Task: estimate the r2SCAN result for AlIrPtTi [I-4m2].
Answer: C11 328 GPa, C12 212 GPa, C13 160 GPa, C33 387 GPa, C44 96.9 GPa and C66 197 GPa

Q: What does r2SCAN give for BCo2Zn [C2/m]?
A: The C46 is -10.0 GPa.

Task: estimate the r2SCAN+rVV10 result for C20H16Cd2N10O16 [P-1].
Answer: C24 -0.1 GPa, C25 4.3 GPa, C26 -13.8 GPa, C34 7.9 GPa, C35 9.1 GPa and C36 1.2 GPa

Task: estimate the r2SCAN result for SnGe2O6 [C2/c].
Answer: C46 -2.6 GPa